First-principles data

P_Cu substitution at the metastable configuration of the coincidence-site-lattice interface between Al-terminated θ-CuAl2(001) and N-terminated WC-type TaN(0001), 1 solute per 1.08 nm², 3:15 surface unit cell match, twist angle 15°, TaN strain 0.1% and -3.7%; RPBE (remark: not checked against measurements; an idealized interface, with no sites tried inside the TaN; the clean interface may be only metastable; a lower structure may exist); segregation energy from a substitutional site in bulk CuAl2 (negative if bound) (most stable site) -0.90 eV
Zn substituting for Cu at the (211) twin boundary in θ-CuAl2, Cu-site substitution at the loosest site, GB area per solute 0.74 nm²; DFT-r2SCAN (remark: not checked against measurements); segregation energy from a substitutional site in bulk CuAl2 (negative if bound) 0.00 eV